yttrium indium nitride (Y₃InN) (Pm3̄m, #221) / MACE-MPA-0 (machine-learned potential) / atomic volume: 22.6 A^3/atom
K₅H₄F (R3̄m, #166) / SevenNet-l3i5 (machine-learned potential) / atomic volume: 22.4 A^3/atom
LaAuSO₂ (P2₁, #4), -3.6% equibiaxial strain in (001) / HSE12 / atomic volume: 19.4 A^3/atom
anti-CdI2-type Ti2O (P-3m1), -2% uniaxial strain along [1-100] / OFR2 / atomic volume: 11.9 A^3/atom